Simulation summary

According to evGW0@r²SCAN, Mo$_{3}$SSe$_{7}$W (P3m1, no. 156) has a calculated direct gap E$_{g}$,dir of 1.429 eV.